When Zn(C2H5)F_ads on platinum (111) is calculated with optB88-vdW//rev-vdW-DF2 (remark: the same calculation in rev-vdW-DF2 missed its lab check), the energy of adsorption (negative = exothermic) is -1.23 eV and the energy of formation from Zn(s), CH4(g), HF(g) and H2(g) is 0.46 eV.